First-principles data

Crystal; Symmetry; Case; Method; Result
(0001)-oriented Nb3W surface; No. 166; slab thickness = 4.6 Å; GGA-PBEsol; work function φ 3.7 eV
FeIr6Ru; No. 123; Ni_Ru, substituted fraction x = 1/4; GGA-PBEsol; "DOS within ~0.4 eV of EF 1.061 states/eV per atom; cell spin magnetic moment 0.000 μB; largest atomic spin magnetic moment 2.097 μB"